[r2SCAN] amorphous InGaZnO4 of low density (4.75 g/cm³), O atom (neighbours Zn at 1.97 Å (which has 3 O), Zn at 2.06 Å (4 O), In at 2.13 Å (5 O), In at 2.28 Å (5 O); 5.88 Å from the defect) at an O vacancy (charge +1; the missing O was bonded to 2 In, 1 Ga and 1 Zn; nearest metals Ga at 1.9 Å, Zn at 2.4 Å, In at 2.7 Å, In at 2.8 Å and Zn at 3.4 Å) (remark: not checked against measurements; a learned potential made the glass; this form is never the stable one in HSE06): ¹⁷O isotropic hyperfine coupling constant = -54.8 MHz, smallest-magnitude principal value of the ¹⁷O hyperfine tensor = -39.8 MHz, intermediate-magnitude ¹⁷O A-tensor principal component = -39.9 MHz, oxygen-17 principal hyperfine parameter A of largest magnitude = -84.6 MHz